Calculations on polar orthorhombic (Pca21) Hf0.5Zr0.5O2 with Co on 9.38% of the cation sites and compensating vacancies on 4.69% of the O sites (stress-free, one quasi-random Zr15Hf14Co3O61 cell) with r2SCAN+rVV10 yield a one third of the trace of the static dielectric tensor at fixed strain of 24.9, a static dielectric constant along the long a axis at fixed strain of 20.3, a strain-clamped static dielectric constant ε_bb of 24.7 and a static dielectric constant along the polar c axis at fixed strain of 29.7.
With DFT-LDA, we obtain for gadolinium-doped tetragonal ZrO₂ (space group P42/nmc) with Gd on 6.25% of its cation sites and compensating vacancies on 1.56% of its O sites (on a (111) polar-phase template at 0% epitaxial strain, in its own energetically favored orientation, one Zr₃₀Gd₂O₆₃ quasirandom configuration) (remark: the same calculation in r2SCAN+rVV10 missed its lab check) a one third of the trace of the static dielectric tensor at fixed strain of 37.0, a clamped static out-of-plane κ for a fourfold axis about 55° to the film normal of 34.5, an ε_min^S (static, smallest principal value) of 23.1, a middle principal static relative permittivity at fixed strain of 42.2 and a highest principal static k value at fixed strain of 45.6.
Calculations on t-phase (P42/nmc) HfO₂ with Si dopants on 6.25% of cation sites filling adjacent cation planes in turn, planes normal to c in the polar phase (variable-cell relaxation to zero stress, Hf₃₀Si₂O₆₄ supercell) with DFT-LDA (remark: the same calculation in r2SCAN+rVV10 missed its lab check; the tetragonal cell is distorted, and is tetragonal only on average; the cell is held, and may deform if free; linear only in small fields) yield a one third of the trace of the static dielectric tensor at fixed strain of 40.6, an ε_min^S (static, smallest principal value) of 21.8, a middle principal static relative permittivity at fixed strain of 39.1 and a highest principal static k value at fixed strain of 60.8.
Calculations on strontium-doped tetragonal HfO₂ (space group P42/nmc) with Sr on 3.12% of its cation sites and compensating vacancies on 1.56% of its O sites (on a (111) polar-phase template at +1% epitaxial strain, in its own energetically favored orientation, one Hf₃₁SrO₆₃ quasirandom configuration) with r2SCAN+rVV10 (remark: this method missed its lab check; the tetragonal cell is distorted, and is tetragonal only on average) yield a one third of the trace of the static dielectric tensor at fixed strain of 26.9, a clamped static out-of-plane κ for a fourfold axis about 55° to the film normal of 23.5, an ε_min^S (static, smallest principal value) of 20.6, a middle principal static relative permittivity at fixed strain of 25.4 and a highest principal static k value at fixed strain of 34.7.